1. AlN (0001) face with adsorbed fluorine (F/top-layer Al atomic ratio = 0.75), surface Al atom (bonded to 3 N, and to Cl of the adsorbate; 1.7 Å below the adsorbate-free surface's top heavy atom) beside reacted SiMe3Cl (split into C3H9Si (on F) and Cl (on Al)), surface coverage 1.00 nm⁻²: r2SCAN+rVV10 (remark: the slab has an unscreened polarization field; other products may be lower) min. Al-N bond distance 1.88 Å, max. Al-N bond distance 1.91 Å, bond length between surface Al and adsorbate Cl 2.14 Å